Sr2Au6AlSi (strontium gold aluminum silicide) in R-3m, #166 was studied in r2SCAN meta-GGA, where its Sr 4d projected DOS at the Fermi level (states/eV per Sr atom) equals 0.42, its Au 5d projected DOS at the Fermi level (states/eV per Au atom) equals 0.063, its Al 3p projected DOS at the Fermi level (states/eV per Al atom) equals 0.32 and its Si 3p projected DOS at the Fermi level (states/eV per Si atom) equals 0.34.

Within r2SCAN meta-GGA, HfRhPdCu in F-43m is found to have a Hf 5d projected DOS at the Fermi level (states/eV per Hf atom) of 0.66, a Rh 4d projected DOS at the Fermi level (states/eV per Rh atom) of 0.37, a Pd 4d projected DOS at the Fermi level (states/eV per Pd atom) of 0.24 and a Cu 3d projected DOS at the Fermi level (states/eV per Cu atom) of 0.097.

Within r2SCAN meta-GGA, HfZr5N6 in C2/m is found to have a Hf 5d projected DOS at the Fermi level (states/eV per Hf atom) of 0.36, a Zr 4d projected DOS at the Fermi level (states/eV per Zr atom) of 0.52 and a N 2p projected DOS at the Fermi level (states/eV per N atom) of 0.11.

Within r2SCAN meta-GGA, WNiSi (tungsten nickel silicide) in Pnma, #62 is found to have a W 5d projected DOS at the Fermi level (states/eV per W atom) of 0.55, a Ni 3d projected DOS at the Fermi level (states/eV per Ni atom) of 0.27 and a Si 3p projected DOS at the Fermi level (states/eV per Si atom) of 0.057.